First-principles data

Task: estimate the DFT-r2SCAN result for Er5 O12 Rh2 (C2/m).
Answer: incompressibility 175 GPa

Q: What does DFT-r2SCAN give for Al35 As36 P1 (P-3m1)?
A: The incompressibility is 93 GPa.